Computed values

Ti5Ge2Sb (I4/mcm), neutral Ge-on-Ti antisite (11-fold site), 32-atom cell by DFT (LDA) => D(E) averaged from about 0.4 eV below to about 0.4 eV above EF 0.966 states/eV per atom